Computed values

B_Si near the SiO<sub>2</sub>/Si<sub>3</sub>N<sub>4</sub> interface, 0.8 Å into the amorphous SiO2 from interface 2, at a site bonded to 1 N + 3 O; HISS (remark: one site in one model; the same calculation in HSE06 missed its lab check); 0/-1 CTL referenced to the VBM of amorphous Si<sub>3</sub>N<sub>4</sub>: 0.78 eV